DFT results

DFT-r2SCAN run on Pd8Pt (I4/mmm, No. 139) finished: computed band gap = 0.0 eV
BEEF-vdW run on NiAu2, (001) film, about 13 Å thick, with Ag for the outermost Au finished: density of states within about 0.2 eV of the Fermi level = 0.761 states/eV per atom, spin polarisation near the Fermi level = -32.60 %, largest spin moment on one atom = 0.254 μB